Computed values

| formula | symmetry | functional | remark | enthalpy of mixing ΔH_mix from the P2/m end members Mg4Ag6InHg and Mg4Au6InHg [meV/atom] |
|---|---|---|---|---|
| Mg4Ag2Au4InHg | P2/m | r²SCAN+SOC | doubtful: it includes the strain energy of another functional's geometry | -43.16 |